Computed values

HfO2(-111) (monoclinic, chlorinated, terminal Cl 2.3/nm², bridging Cl 6.9/nm²), reaction Cl* + Hf(OtBu)4 → OtBu* + HfCl(OtBu)3 (Hf(OtBu)4 = tetrakis(tert-butoxo)hafnium), 10 Pa gas pressure, 1.31 nm² cell / transition-state theory on HSE06-D3(BJ)//r2SCAN+rVV10 (remark: r2SCAN+rVV10 missed its lab check on sticking probabilities; a higher saddle may lie on the way; crowded by its periodic images; includes the strain of a crowded layer) / log10 of net reaction events per site per second at 150 °C, disregarding competing reactions: -23.0 / log10 of net reaction events per site per second at 250 °C, disregarding competing reactions: -19.9 / log10 of net reaction events per site per second at 350 °C, disregarding competing reactions: -17.7 / log10 of net reaction events per site per second at 450 °C, disregarding competing reactions: -16.2
clean TiN(100), reaction [C6H5N]H* + NiCp2 → [C6H5N]Ni(C5H5)* + CpH (NiCp2 = bis(cyclopentadienyl)nickel) at a full inhibitor layer of aniline (bound by aniline → C6H6N* + ½ H2; 4.5 per nm²), less one molecule per cell,, 1.78 nm² supercell / optB88-vdW//r2SCAN+rVV10 (remark: not checked against measurements; a spectator ligand has slipped on or left its metal) / apparent activation energy relative to the separated reactants: 2.02 eV / activation energy E_a referenced to the adsorbed state: 2.87 eV / reaction energy to the adsorbed products, relative to the separated reactants: 1.46 eV